DFT results

At the PBEsol on r2SCAN geometries level, Ta on Rh's site in RhAl in Pm-3m shows a Ta site moment, m(Ta) of 0 μ_B.